Li3AlGa2O6 [Cm]; DFT (PBEsol) (remark: doubtful); orientationally averaged effective hole mass (harmonic average) 1.395 m0